DFT results

- the gas-phase dissociative ionization e⁻ + Cu(OtBu) → Cu⁺ + OtBu + 2 e⁻: PBE0-D3(BJ)//ωB97X-D3(BJ) (remark: not checked against measurements) thermochemical threshold Eth(0 K) 10.41 eV
- hydrogen adatom on a single layer of GaTe in vacuum, with no substrate: DFT-HSE06 (remark: the same atoms are lower as another defect; not checked against measurements) neutral defect formation energy referenced to H2 gas 1.85 eV
- H atom loss from gaseous WH2Cl to form WHCl: CCSD(T)//ωB97X-D3(BJ) (remark: not checked against measurements) BDE(0 K) 2.93 eV
- 180° domain wall on the (10-10) plane in wurtzite AlN, IDB* boundary on {10-10}, +2% equibiaxial strain ⊥ c: DFT-r2SCAN (remark: not checked against measurements) σDW 222 mJ/m², domain-wall migration barrier per unit area 434.4 mJ/m², ΔP across the domain wall 251.0 μC/cm²
- the reaction Mo(PF3)6(g) + 12 (CH3)3CNH2(g) → Mo(s) + 12 CH3C(CH2)CH3(g) + 6 N2(g) + 6 PH3(g) + 18 HF(g): ωB97M(2) with measured sublimation enthalpies (remark: the same calculation in ωB97M-V missed its lab check) enthalpy of reaction at 298 K 25.53 eV
- amorphous SiO2 surface bearing 4.1 OH groups per nm², reaction [C4H7O2]* + HfCl4 → Cl* + [C4H7O2]HfCl3 at a full inhibitor layer of butanoic acid (bound by nPrCOOH + OH* → C4H7O2* + H2O; 3.4 per nm²), less one molecule per cell,, 1.45 nm² slab cell, gas phase at 10 Pa: transition-state theory on rev-vdW-DF2//r²SCAN+rVV10 (remark: not checked against measurements; a higher saddle may lie on the way; an unconfirmed saddle; one patch of a glass that a learned potential made; the slab has a lower form; with estimated vibrations) log10(k/s⁻¹) from the adsorbed state at 250 °C -4.4
- amorphous In2O3, O atom (bonded to 4 In; 2.89 Å from the defect) at an O vacancy (charge +2; the missing O was bonded to 3 In; nearest metals In at 2.1 Å, In at 2.5 Å, In at 3.3 Å, In at 3.4 Å and In at 3.5 Å): LAK on r²SCAN geometries (remark: such values missed their lab check; a learned potential made the glass; includes a lasting rearrangement of the glass) ¹⁷O NMR quadrupolar coupling parameter C_Q -3.79 MHz
- carbon [Fd-3m], H interstitial, charge 0, spin 1/2, about D3d symmetry, nucleus: C with 4 C at 1.52 to 1.55 Å, 2.29 Å from the atom with the most spin, mean of 6 alike: r²SCAN on HSE06 geometries Voronoi atomic spin population ρ 0.016 electrons
- O vacancy with 2 added H atoms near the amorphous Al2O3/amorphous In3GaZn2O8 interface, in the amorphous Al2O3, 0.4 Å away from interface 2: HISS (remark: one site in one model; the passivant doesn't stay bonded at the defect; the defect moves or rebonds away from this site; includes a wider rearrangement of the stack; its depth differs with its charge; the same calculation in HSE06 missed its lab check) (+4/+2) charge transition level above the a-In3GaZn2O8 VBM 2.44 eV
- amorphous InGaZnO4 quenched at 270 K/ps, O atom (of a hydroxyl; neighbours In at 2.16 Å (which has 6 O), In at 2.25 Å (6 O), Zn at 2.26 Å (5 O), Zn at 2.45 Å (5 O); H at 0.969 Å; 0.97 Å from the defect) at interstitial H (charge +1; as a hydroxyl; nearest metals In at 2.5 Å, Zn at 2.5 Å, Zn at 2.7 Å, Zn at 2.7 Å and In at 2.7 Å): HSE06 on r²SCAN geometries (remark: such values missed their lab check; a learned potential made the glass) ¹⁷O NMR quadrupolar coupling parameter C_Q -5.96 MHz, EFG asymmetry parameter η 0.35
- bare (110)-oriented tungsten surface, C atom (bonded to 3 H and Si; one of 3 alike) of intact adsorbed SiMe3(NMe2), at a coverage of 0.88/nm²: PBEsol ΔSCF on r²SCAN+rVV10 geometries (remark: its lab check passed, but had no case like this; the hole is probably overscreened in this small cell; a charge-transfer final state, so the main line may lie higher) C 1s core-electron binding energy (CEBE) from EF on a scale anchored to one measured line 285.11 eV
- gaseous PhNMe2, name: N,N-dimethylaniline: ωB97M-V//ωB97X-D3(BJ) energy change on structural relaxation of the cation after vertical ionization -0.19 eV
- cyclo[C(CH(CH3)2)CH(O)CHC(CH3)CHCH] adsorbed on Ru(0001): RPBE//rev-vdW-DF2 (remark: the same calculation in rev-vdW-DF2 missed its lab check) E_form (ref. CH4(g), H2O(g), H2(g)) 11.11 eV
- the gas-phase ion-pair formation e⁻ + YMe2 → YMe⁺ + CH3⁻ + e⁻: CCSD(T)//ωB97X-D3(BJ) (remark: not checked against measurements) thermochemical threshold Eth(0 K) 8.41 eV
- H-covered 3C-SiC(001)-2×1, band of the bend of SiH bonded to two C and Si (the lower in wavenumber of 2 such; one mode per cell) at the reacting site after the step CH3(g) + H* → CH4(g) (at a surface Si atom), supercell cross-section 1.5 nm²: r²SCAN+rVV10 (remark: not checked against measurements; the product may have lower forms; less sure, as it couples to atoms that were held) IR intensity per cell with the field normal to the surface 0.3 km/mol
- 5-layer stack of WS2 in AbA BaB AcA CaC AcA stacking, stacking listed bottom to top, anions in uppercase: rev-vdW-DF2 (remark: not checked against measurements) ΔV (electrostatic potential averaged over atomic sites, layer 2 − layer 1, counted from the bottom) 8.4 mV, ΔV (electrostatic potential averaged over atomic sites, layer 3 − layer 2, counted from the bottom) -60.7 mV, ΔV (electrostatic potential averaged over atomic sites, layer 4 − layer 3, counted from the bottom) -0.8 mV, ΔV (electrostatic potential averaged over atomic sites, layer 5 − layer 4, counted from the bottom) -8.1 mV